First-principles data

RuCr2Sb6 (P2_1/c, #14) / r2SCAN+rVV10 / maximum magnetic moment on an individual atom 2.74 μB / E(lowest non-FM order) − E(FM) -103 meV per magnetic atom
Mo3O4 (I4_1/amd, #141) / r2SCAN+U (remark: the magnetic order is undecided) / maximum magnetic moment on an individual atom 2.32 μB / μ0M 0.00 T
AuO (P2/m) / the learned potential PET-MAD, at its own relaxed structure and not DFT's / equilibrium volume predicted by a machine-learned interatomic potential 15.72 A^3/atom / formation energy ΔEf with structures relaxed and evaluated by a machine-learned interatomic potential -0.077 eV per atom / ΔE_MLIP vs. competing phases (all phases MLIP-relaxed) 46 meV/atom
Tc6Cu4Sr7O21 (P-1, #2) / r2SCAN+U / G-modulus 61 GPa / tensile modulus 163 GPa
MgCrN2 (Pna21) / DFT (r2SCAN) / magnetic moment per atom 0.50 Bohr magnetons per atom
Ti4ScLuLi8Te13 (P3m1, #156), double counting: fixed, bands: r2scan, kelvin: 600 / r2SCAN+DMFT at 600 K with a fixed double counting, paramagnetic / calculated paramagnetic-phase band gap from dynamical mean-field theory 0.0 eV / largest persistent on-site moment along one axis in the paramagnetic DMFT solution 1.03 μB / largest equal-time local moment ⟨m_z²⟩^(1/2) from dynamical mean-field theory (DMFT) 1.72 μB
AlFe3O6 (Pna2_1, #33) / r2SCAN+U / formation energy from the elements -2.10 eV per atom
hafnium mononitride (HfN) (P6_3/mmc, #194), (10-10) facet / DFT (r2SCAN) / γ_surf 2.23 J/m2
V2P (Pnnm), (120) surface / DFT (r2SCAN) / γ_surf 2.38 J/m2
CdO (Pm-3m), (100) surface / DFT (r2SCAN) (remark: perhaps lowered by a distortion) / γ_surf 0.78 J/m2 [lab value: CdO (Fm-3m): mean surface energy = 0.5 J/m² (rough surface enthalpy from heat of dissolution of powder, heat of solution calorimetry)]
ZnMg3O4 (Cm, #8) / DFT (r2SCAN) / calculated bandgap 3.21 eV
BiMg2Se3F (C2/m) / r2SCAN+rVV10 / formation energy from the elements -1.53 eV per atom
PbPt2RaFr3Sb3 (Pm, #6) / r2SCAN+rVV10 / formation energy from the elements -0.60 eV per atom
Y3Gd2CaKO5Cl6 (Cm, #8) / DFT (r2SCAN) / formation energy from the elements -3.08 eV per atom
Cs3SbTe4 (I-43m, #217), (110) facet / r2SCAN+rVV10 / γ_surf 0.24 J/m2
V2MoS6 (P63/mcm) / r2SCAN+rVV10 / formation energy from the elements -0.99 eV per atom